First-principles data

compound, symmetry, system, functional, remark, result
ZrIrSb, F-43m, "temperature: 300, mass of: Sb, mass: 74.9", "Boltzmann equation in r²SCAN, with Sb's mass set to 74.9", -, "coherence fraction κC/(κP + κC) at room temperature from r2SCAN BTE calculations with one element's mass modified 0.37 %; four-phonon scattering fraction for heat-carrying modes at room temperature from the Boltzmann transport equation with r2SCAN and an altered atomic mass for one element 4.5 %; mean free path Λ50 at which the normalized cumulative κ_lat reaches 0.5 (r²SCAN BTE, one element's mass modified, T = 300 K) 45.9 nm; r2SCAN phonon thermal conductivity in the a direction at room temperature from Boltzmann transport theory with one element's mass artificially altered 21.33 W m-1 K-1; phonon thermal conductivity along the b axis at room temperature from r²SCAN Boltzmann transport calculations with the mass of one atomic species modified 21.33 W m-1 K-1; phonon thermal conductivity in the c direction at room temperature from the BTE with r2SCAN force constants and one element assigned a different mass 21.33 W m-1 K-1"
Cu2SnTeSe2, Imm2, -, r2SCAN meta-GGA, -, formation energy from the elements -0.27 eV/atom
Gd₃CuO₆, "P1̄, triclinic", -, r2SCAN meta-GGA, -, shear modulus μ 58 GPa; elastic modulus 153 GPa
Fe₇Ti₅O₁₈, "P1, triclinic", -, HSE06 hybrid DFT, -, "highest Γ-point phonon frequency without LO–TO splitting (HSE06) 728 cm⁻¹; dS/dΩ of the strongest Raman line with ω > 50 cm⁻¹ (HSE06) 11062.2 10⁻⁹ per cm and steradian; total Raman scattering efficiency above 50 cm⁻¹ (HSE06, LO modes excluded) 61175.2 10⁻⁹ per cm and steradian; HSE06 area fraction of the strongest peak in the Raman spectrum 18 %; HSE06 Raman shift of the most intense line 113 cm⁻¹"
AgZn2BO4, I-42m, -, ensemble Monte Carlo (on r²SCAN's valleys corrected by HSE06), -, μe along the field (Monte Carlo) 200 cm2/V·s; average electron energy at 100 kV/cm 0.059 eV; average electron velocity over the first 50 nm at 100 kV/cm 1.04 10⁷ cm/s; electron drift velocity at 100 kV/cm 1.11 10⁷ cm/s
Pt₅Cu₂Sn, "Pbam, orthorhombic", -, "r²SCAN, for the best-conducting or the mean polarisation", above a zero of ε1 at 5.36 eV that is too damped to count, Epl of the lowest plasmon mode (best-conducting or average polarization) 20.28 eV
murdochite-type Mg₆MnO₈, -, -, r2SCAN meta-GGA, -, theoretical density 3.73 g/cm3; E_hull (compound itself excluded from the hull) -13 meV per atom; cohesive energy of the solid 5.24 eV/atom
CrTi₄N₅, "I4/mmm, tetragonal", -, r2SCAN meta-GGA, -, theoretical density 5.55 g/cm3; E_hull (compound itself excluded from the hull) 16 meV per atom; cohesive energy of the solid 6.33 eV/atom; density of states at the Fermi energy 0.35 per eV per atom